DFT results

We ran HSE on vanadium (V, which isn't a vacancy) on Mg's site in MgO (Fm-3m) (charge +1, spin 1, about D4h symmetry, nucleus: Mg with 6 O at 2.08 to 2.13 Å, 3.0 Å from the atom with the most spin, mean of 8 alike) (remark: the isotropic part lacks core polarization) and found that its ²⁵Mg isotropic hyperfine coupling constant is -0.42 MHz and its axial component b of the ²⁵Mg hyperfine tensor (A∥ = A_iso + 2b) is -0.17 MHz.
We ran PBEsol on HSE06 geometries on La on Al's site next to Mg on Al's site in alpha-Al2O3 (R-3c) (charge 0, spin 1/2, about C1 symmetry, nucleus: Mg with 6 O at 1.89 to 2.27 Å, part of the defect, 2.27 Å from the atom with the most spin) (remark: the isotropic part lacks core polarization) and found that its ²⁵Mg isotropic hyperfine coupling constant is 1.79 MHz and its axial component b of the ²⁵Mg hyperfine tensor (A∥ = A_iso + 2b) is 0.15 MHz.